| Formula | Space group | Theory | Result |
|---|---|---|---|
| cubic Y4As3Se | Pm-3m, #221 | r2SCAN | electrical resistivity at 300 K 20.2 μΩ-cm |
| monoclinic zirconium trisulphide | P2_1/m, #11 | a calculation of masses (PBEsol's bands fitted to HSE06's, without spin-orbit coupling) | assured DOS mass m_d* for electrons from HSE06 1.48 m_0 |
| β-vanadia | P2_1/m, #11 | r²SCAN+rVV10 | electron density-of-states effective mass 2.61 m_0; electron effective mass in the lightest direction 0.55 m_0; interband spacing to the next-higher band at the electron band edge 0.15 eV; density of states effective mass of holes m_dh 5.16 m_0; m_h* along the lightest direction 2.54 m_0; m_h* along the heaviest direction 5.14 m_0 |
| monoclinic YbThC2H2 | Cm, #8 | r2SCAN | crystal density 8.55 g cm⁻³; cohesive energy E_c 5.14 eV/atom; density of states at the Fermi energy 0.389 per eV per atom |
| tetragonal potassium bismuth disulfide | P4_122, #91 | r²SCAN+rVV10 | magnetization M 0.00 μB/atom |
| monoclinic SnPbPd2Rb2 | Pm, #6 | PBEsol | crystal density 6.24 g cm⁻³; density of states at the Fermi energy 0.24 per eV per atom |
| orthorhombic PdMgLi2O3 | Pmmm, #47 | r2SCAN | crystal density 4.47 g cm⁻³; signed distance to the hull of all other phases (positive above) 33 meV/atom; cohesive energy E_c 4.38 eV/atom |
| tetragonal NBT | P4mm, #99 | r2SCAN | mean atomic volume 11.7 Å^3/atom |